an orthorhombic (Pca2_1) Hf0.5Zr0.5O2(001) ferroelectric capacitor with Ti-terminated TiN(111) electrodes at zero bias (8 cation planes thick, ordered alloy, rock-salt TiN strained to fit the film, abrupt single-domain model, polarization counted from cubic fluorite, with Ti in place of all the outermost cations at its top interface, polarized toward the top interface, at the interface that the polarization points away from) was studied in r2SCAN+rVV10 (remark: not checked against measurements; the film became distorted at an interface), where its 2D density of Hf(film)···Ti(electrode) close contacts equals 12.6 per nm², its shortest distance from a film hafnium atom to an electrode titanium atom equals 2.93 angstrom and its average Hf(film)–Ti(electrode) bond length equals 3.40 angstrom.